Computed values

r2SCAN run on a-Ga-Zn-O (cation ratio Ga:Zn = 1:2), O atom (bonded to 1 Ga and 2 Zn; 3.90 Å from the defect) at an O vacancy (charge 0; the missing O was bonded to 2 Ga and 1 Zn; nearest metals Ga at 1.6 Å, Ga at 1.6 Å, Zn at 2.9 Å, Zn at 3.4 Å and Zn at 3.4 Å) (remark: not checked against measurements; a learned potential made the glass; includes a lasting rearrangement of the glass; with the core hole its sign may differ) finished: initial-state contribution to the O 1s binding energy shift from the average over O atoms in the defect-free film = -0.06 eV, initial-state chemical shift of the O 1s XPS binding energy from the same atom's defect-free value = -0.06 eV
HSE06 + transition-state theory with r²SCAN prefactors run on oxygen vacancy in 1:2:1 amorphous In-Ga-Zn oxide (In:Ga:Zn cation ratio), S5 (171-atom structural model) (remark: a learned potential made the glass; not checked against measurements; corrected for the glass's own relaxation) finished: log D (base 10, D in cm²/s) at 100 °C with EF pinned at the CBM and trapping in the 0 charge state = -29.3, log D (base 10, D in cm²/s) at 200 °C with EF pinned at the CBM and trapping in the 0 charge state = -23.2, log D (base 10, D in cm²/s) at 300 °C with EF pinned at the CBM and trapping in the 0 charge state = -19.2, log D (base 10, D in cm²/s) at 400 °C with EF pinned at the CBM and trapping in the 0 charge state = -16.4
ωB97M(2)//PBE0-D3(BJ) run on gas-phase reaction Zr(nPr)Cl3 → ZrHCl3 + propene (remark: not checked against measurements) finished: reaction enthalpy at 298 K = 133.7 kJ mol⁻¹
r²SCAN on r²SCAN+rVV10 geometries run on amorphous SiO2 with 4.1 Si-CH3 per nm², Cl atom (bonded to Hf; Cl-Hf 2.40 Å; one of 2 alike) of intact adsorbed HfCl4, coverage 0.69 per nm² (remark: one small patch, and a learned potential made the glass; at best metastable, as a reacted form is lower) finished: net Bader charge of the chlorine atom in the ground state = -0.65 e, Bader charge on core-ionised Cl, counting the hole's positive charge = 0.07 e, Bader electrons gained by the adsorbate upon core-hole creation (overestimates the charge transfer) = 0.09
r²SCAN ΔSCF on r²SCAN+rVV10 geometries run on bare Ru(0001), surface Ru atom (bonded to 9 Ru, and to N of the adsorbate; 0.1 Å above the adsorbate-free surface's top heavy atom) beside intact adsorbed MeNH2, coverage 0.99 per nm² (remark: its lab check passed, but had no case like this) finished: Ru 3d5/2 binding energy (referenced to the Fermi level, calibrated to one measured line) = 279.85 eV, XPS chemical shift of Ru 3d5/2 from the substrate component = -0.15 eV, initial-state term of ΔEB(Ru 3d5/2) relative to the substrate line = -0.13 eV, Ru 3d5/2 XPS shift due to final-state effects, measured from the substrate's own peak = -0.02 eV
r2SCAN run on amorphous multicomponent oxide with In, Ga and Zn cations in a mole ratio of 3:1:2, O atom (bonded to 1 In, 1 Ga and 1 Zn; 3.91 Å from the defect) at interstitial H (charge -1; as H on metal; nearest metals In at 1.8 Å, Zn at 1.8 Å, In at 2.8 Å, Zn at 2.8 Å and Zn at 3.0 Å) (remark: such values missed their lab check; a learned potential made the glass; usually not the lowest form at this charge; includes a lasting rearrangement of the glass) finished: ¹⁷O NMR quadrupolar coupling parameter C_Q = 4.33 MHz, quadrupolar asymmetry parameter ηQ = 0.28
ωB97X-D3(BJ) run on gaseous FeCpH(CO)2⁻, doublet, anion of: dicarbonyl(cyclopentadienyl)hydridoiron finished: Fe partial atomic charge (Hirshfeld) = -0.06 e, total Hirshfeld charge of the cyclopentadienyl group = -0.39 e, Hirshfeld charge of the monatomic H ligand on the Fe center = -0.10 e, Hirshfeld group charge per coordinated carbonyl = -0.23 e, Hirshfeld spin population on the Fe atom = 0.86, Hirshfeld α − β electron population of the cyclopentadienyl ligand = 0.14
ωB97M-V//ωB97X-D3(BJ) run on gas-phase dissociation SiH2(NHtBu) → SiH(NHtBu) + H (remark: not checked against measurements) finished: bond dissociation energy at 0 K = 2.02 eV
RPBE on rescaled rev-vdW-DF2 geometries run on Si-terminated NiSi2(111) with one Ni atom 3.8 Å below the surface replaced by Rh (remark: the same calculation in rev-vdW-DF2 missed its lab check on pure metals) finished: substitution energy ΔE_sub (Rh source: solid Rh, Ni sink: bulk ferromagnetic Ni) = -0.65 eV
DD-r²SCAN run on wurtzite GaN (P63mc), K on Ga's site, net spin 1 μB at charge -1 and 0 μB at charge -2 (remark: such barriers missed their lab check, and real ones can be far lower) finished: classical electron trapping barrier from configuration-coordinate potential energy curves, defect charge -1 before capture = 0.36 eV, activation barrier for capture of an electron at charge -1, Marcus model = 0.43 eV, Marcus barrier for hole capture in charge state -2 = 0.50 eV
rev-vdW-DF2//r²SCAN+rVV10 run on amorphous Al2O3 at a coverage of 7.2 OH/nm² after conversion of one O-H* site to O-Ru(CO)3(tmm·H)* by Ru(tmm)(CO)3 with no gaseous byproduct, reaction Ru(CO)3(tmm·H)* + H2 → RuH(CO)3* + tmm·H2, 1.11 nm² surface unit cell (remark: not checked against measurements; one patch of a glass that a learned potential made; the precursor's own reaction is doubtful; the slab has a lower form) finished: activation barrier relative to the adsorbed state = 1.42 eV, transition-state level, with the zero of energy at the separated reactants = 1.30 eV, E(adsorbed products) − E(separated reactants) = -0.42 eV, overall energy change of reaction from isolated reactants to isolated products = 1.06 eV, ΔE, separated reactants → separated products, annealed surface = -0.53 eV, gaseous product desorption energy = 1.48 eV
r2SCAN run on zinc-blende SiGe (F-43m), C on Si's site next to a vacancy of Si, an ordered alloy, net spin 1 μB at charge +1 and 0 μB at charge 0 (remark: the same atoms are lower as another defect; the spin is unsure; may be a broken-symmetry spin state; one charge would lose its carrier to a band; such values missed their lab check) finished: E_rel (q = +1, from the q = 0 geometry) = 0.06 eV, dimensionless Huang–Rhys coupling constant S for the defect relaxing in charge state +1 from its charge 0 geometry = 7.3, ħΩ (charge +1, +1/0 configuration coordinate) = 8 meV, E_rel (q = 0, from the q = +1 geometry) = 0.07 eV, dimensionless Huang–Rhys coupling constant S for the defect relaxing in charge state 0 from its charge +1 geometry = 10, ħΩ (charge 0, +1/0 configuration coordinate) = 7 meV